## reaction SiH3-H + HF2⁻ in water with NH4⁺, breaking the Si-H bond, associative mechanism, 3 additional explicit waters, preformed etchant complex at 1 mol/L
DLPNO-CCSD(T)/CBS//B3LYP-D4 plus ωB97M-V/SMD solvation results
remark: this method missed its lab check
ΔG‡ at 25 °C (maximum rise in G from the reactants or any prior minimum): 80.4 kJ mol⁻¹
log10 of the reaction rate per bond in 1/s from the Eyring equation at 25 °C with the preassociated etchant complex at 1 M: -1.3

## cubic CdTe, Sb(Cd), μ_tot(q = +2) = 1 μB, μ_tot(q = +1) = 0 μB
HISS results
total mass-weighted distortion ΔQ (+2/+1): 3.15 amu^½ Å
ΔR_max between charge states +2 and +1: 0.10 Å

## bare Al(111) surface, band of the antisymmetric C-H stretch of CH3 bonded to Si (4 modes per cell) at the reacting site after the step SiMe3* → SiMe2* + Me* (earlier: SiMe3(NMe2) dissociates at its bond to NMe2), cell area 1.1 nm²
PBEsol results
remark: not checked against measurements; the product may have lower forms
infrared intensity per cell for polarization perpendicular to the surface: 4.0 km/mol

## NbAs (I4_1md, no. 109), suspended (100)-oriented film, 0.69 nm in thickness,, 4 atomic planes, ordered array of 2.4 F adatoms per nm² on the upper surface, at 300 K, current flow in the [001] direction
r2SCAN results
remark: not checked against measurements; a slightly lower magnetic state may exist
ballistic electrical conductance per unit transverse length: 1.64 G₀/nm
area-specific ballistic conductance G_bal/A: 0.183 ×10¹⁵ S/m²
ballistic conductance per area normalized to the bulk value: 8.81
bulk-normalized conductivity (CRTA, same τ as bulk): 6.72

## Si0.5Ge0.5(001)-(2×1) at the Si in-plane lattice parameter (ε = −2.0%), otherwise clean, reaction BCl* → B* + Cl* (decomposition of an adsorbed fragment; the group's Cl moves to a surface Ge atom that is bonded to its site) bridging neighbouring atoms of two dimers in one row (Si and Si), 2.36 nm² surface cell
rev-vdW-DF2//r2SCAN+rVV10 results
remark: not checked against measurements; one random arrangement of the alloy; the reference surface relaxed to a lower form
ΔE to the best-site product found: 0.48 eV

## pristine Rh(111), Cl atom (bonded to W) of intact adsorbed WOCl4, surface concentration Γ = 1.01 nm⁻²
RPBE ΔSCF on r2SCAN+rVV10 geometries results
remark: its lab check passed, but had no case like this; partly dissociated, with a bond stretched by over 18%; at best metastable, as a reacted form is lower; a charge-transfer final state, so the main line may lie higher
Cl 2p3/2 binding energy (referenced to the Fermi level, calibrated to one measured line): 198.08 eV

## epi-Si0.75Ge0.25 on (001) Si with no strain relaxation, Si atom (bonded to 3 Si at 2.36 to 2.50 Å; 2.0 Å from the defect's centre; 7.8 Å into the Si from the other interface) at a Si vacancy (charge 0; 7.5 Å into the Si from the interface) in a stack
r2SCAN ΔSCF on HSE06 geometries results
remark: atoms' shifts narrowly missed their lab check; one small model of the interface; the frozen core made Si's shifts 12% too large in test molecules; includes this model's interface dipole
Si 2p core-level shift (CLS) from the mean binding energy inside the Si0.75Ge0.25 in the absence of the defect: -0.08 eV

## SiH3SiH2 adsorbed on Mo(321) with an Br precoverage of 6.3 nm⁻², surface cell area 1.11 nm²
RPBE//rev-vdW-DF2 results
remark: the same calculation in rev-vdW-DF2 missed its lab check on clean surfaces; the layer rearranges into a higher form than its reference, and a lower one may exist
formation energy w.r.t. SiH4(g) + H2(g): -0.13 eV

## alpha-Al2O3 (R-3c), C on O's site next to a vacancy of O, net spin 0 μB at charge 0 and 1 μB at charge -1
r2SCAN results
remark: a lower electronic state was found; from an extrapolated curve; such barriers missed their lab check, and real ones can be far lower
classical hole trapping barrier from configuration-coordinate potential energy curves, defect charge -1 before capture: 1.56 eV

## GaAl3P4 (P-43m, no. 215), Sb(P), ordered structure, atoms exchanged with the bulk elements
rev-vdW-DF2 with HSE06 band edges results
remark: not checked against measurements
formation energy (EF = Eg/2): 1.44 eV
ground-state defect charge for EF − EV = Eg/2: 0.00 e

## hydroxylated MgO(111), with 13.1 bridging OH per nm², reaction O-H* + ZnEt2 → O-ZnEt* + C2H6 (first ligand exchange), 0.91 nm² cell
RPBE//r2SCAN+rVV10 results
remark: not checked against measurements
initial-state adsorption energy ΔE_ads (negative if energetically favourable): 0.44 eV
reaction energy from separated reactants to separated products: -0.62 eV
reaction energy from isolated reactants to adsorbed products (before desorption): -0.41 eV
energy change on desorption of the product molecule (adsorbed → gas): -0.21 eV

## SiO2-on-Si3N4 structure, Si dangling bond (backed by three N) with P in place of the Si (charge 0; 2.1 Å into the amorphous Si3N4 from the interface; nearest its centre are P at 0.0 Å, N at 1.7 Å and N at 1.7 Å) in a stack
PBEsol on HSE06 geometries results
remark: atoms' shifts narrowly missed their lab check; one small model of the interface
initial-state ΔBE(N 1s) due to the defect (single atom, lower ΔBE of 2 site types 1.7 Å from defect center): 0.36 eV
initial-state contribution to the defect-induced N 1s binding-energy shift ΔEB of an individual atom 1.7 Å from the defect center (algebraically higher of 2 distinct shifts at that distance): 0.43 eV
initial-state N 1s XPS shift produced by the defect at a single atomic site 1.8 Å from its center: 0.19 eV
initial-state Si 2p XPS shift produced by the defect at a single atomic site 2.8 Å from its center: 0.00 eV
initial-state Si 2p XPS shift produced by the defect at a single atomic site 3.0 Å from its center: 0.00 eV
initial-state ΔBE(Si 2p) due to the defect (single atom, lower ΔBE of 2 site types 3.1 Å from defect center): 0.01 eV